{"formula": "Si", "sg": "Fd-3m", "case": "Si-site Nb impurity at the 90-degree Shockley partial dislocation, Burgers vector 1/6⟨112⟩, line along ⟨110⟩, glide plane (111), core structure: glide set, with the single-period reconstruction, one defect per 15.4 Å of line", "xc": "r2SCAN", "remark": "not checked against measurements", "charge transition level ε(0/-1) at the dislocation core, relative to the bulk VBM [eV]": 0.45, "(+1/0) transition level above the bulk valence band maximum for the defect in bulk material [eV]": 0.21, "(0/-1) transition level above the bulk valence band maximum for the defect in bulk material [eV]": 0.39}
{"formula": "SiC", "sg": "F-43m", "case": "Mg_Si substitutional defect at a 90° Shockley partial with Si core, Burgers vector 1/6⟨112⟩, line along ⟨110⟩, glide plane (111), core structure: glide set, with the double-period reconstruction, one defect per 12.3 Å of line", "xc": "HSE06 on r2SCAN geometries", "remark": "not checked against measurements", "(0/-1) transition level above the bulk valence band maximum for the defect in bulk material [eV]": 0.80, "(-1/-2) transition level above the bulk valence band maximum for the defect in bulk material [eV]": 1.29}
{"formula": "C", "sg": "Fd-3m", "case": "C vacancy at the 30° Shockley partial, Burgers vector 1/6⟨112⟩, line along ⟨110⟩, glide plane (111), core structure: glide set, with its core atoms paired along the line, one defect per 10.1 Å of line", "xc": "r2SCAN", "remark": "not checked against measurements", "charge transition level ε(+1/0) at the dislocation core, relative to the bulk VBM [eV]": 0.40, "charge transition level ε(0/-1) at the dislocation core, relative to the bulk VBM [eV]": 1.99, "charge transition level ε(-1/-2) at the dislocation core, relative to the bulk VBM [eV]": 3.51, "(+1/0) transition level above the bulk valence band maximum for the defect in bulk material [eV]": 0.39, "(0/-1) transition level above the bulk valence band maximum for the defect in bulk material [eV]": 1.81, "(-1/-2) transition level above the bulk valence band maximum for the defect in bulk material [eV]": 4.19}